Calculated properties

Compound  Space group  Method  Computed VBM–CBM gap [eV]
BeCu2PbTe4  P1  DFT-HSE06  0.0
CsCdN$_3$O$_6$  No. 146  GW (G₀W₀@PBE)  5.1